Computed values

Formula, Space group, System, Method, Result
CuPt2Zr, "I4/mmm, no. 139", constrained to the TiPt2Cu lattice, rSCAN, density of states within about 0.2 eV of the Fermi energy 0.337 states/eV per atom; average electron speed at the Fermi level 6.160 10⁵ m/s
LaSi2Zn2, "P4/mmm, no. 123", constrained to the Mg2LaSi2 lattice, HSE06 hybrid DFT, density of states within about 0.2 eV of the Fermi energy 0.258 states/eV per atom
CuIrMo3Ti3, "R3, no. 146", -, WC, density of states within about 0.2 eV of the Fermi energy 0.787 states/eV per atom
C2SSiTi4, "P-6m2, no. 187", -, r2SCAN meta-GGA, density of states within about 0.2 eV of the Fermi energy 0.363 states/eV per atom